crystal & space group & theory & m* of holes parallel to the (001) plane [mₑ] & c-axis hole effective mass [mₑ] \\
\hline
rhombohedral Ra3Fe2O8 & R-3m & r2SCAN+U & 7.7 & 0.67 \\